{"formula": "a bilayer of α-In2Se3 (fourfold side down) on α-In2Se3 (fourfold side up) sliding from AcBbA BcCaB to AcBbA CaAbC stacking", "case": "at -2% biaxial strain, sites lettered from the bottom, anions in capitals", "xc": "r2SCAN+rVV10", "remark": "this method missed its lab check; a layer's own planes slip at some shifts, so it may keep its form only by symmetry", "width of a shear domain wall (Frenkel-Kontorova model) [nm]": 3.91}
{"formula": "a parallel bilayer of WSe2 sliding from AbA BcB to AbA CaC stacking", "case": "at -2% biaxial strain, sites lettered from the bottom, anions in capitals", "xc": "r2SCAN+rVV10", "remark": "this method missed its lab check", "width of a shear domain wall (Frenkel-Kontorova model) [nm]": 4.83}
{"formula": "bilayer HfS₂ in antiparallel alignment as it slides from the AbC AcB to the AbC BaC configuration", "case": "with +4% biaxial strain applied, stacking notation starts at the bottom, capitals mark anions", "xc": "rev-vdW-DF2", "remark": "the same calculation in r2SCAN+rVV10 missed its lab check; sensitive to the choice of valence shells", "width of a shear domain wall (Frenkel-Kontorova model) [nm]": 4.56}
{"formula": "stack of two identically oriented BN monolayers gliding from the Ab Bc to the Ab Ca arrangement", "case": "with -1% biaxial strain applied, stacking notation starts at the bottom, capitals mark anions", "xc": "optB86b-vdW", "remark": "the same calculation in r2SCAN+rVV10 missed its lab check; sensitive to the choice of valence shells", "width of a shear domain wall (Frenkel-Kontorova model) [nm]": 6.87}
{"formula": "untwisted (0°) bilayer InSe under in-plane interlayer translation from AbbA BccB to AbbA CaaC", "case": "compressed along the stacking direction at 2 GPa, stacking written bottom first, anions in caps", "xc": "rev-vdW-DF2", "remark": "the same calculation in r2SCAN+rVV10 missed its lab check; sensitive to the choice of valence shells", "width of a shear domain wall (Frenkel-Kontorova model) [nm]": 2.27}
{"formula": "an antiparallel bilayer of SnS2 sliding from AbC AcB to AbC BaC stacking", "case": "under a vertical pressure of 1 GPa, sites lettered from the bottom, anions in capitals", "xc": "optB86b-vdW", "remark": "the same calculation in r2SCAN+rVV10 missed its lab check; sensitive to the choice of valence shells", "width of a shear domain wall (Frenkel-Kontorova model) [nm]": 2.81}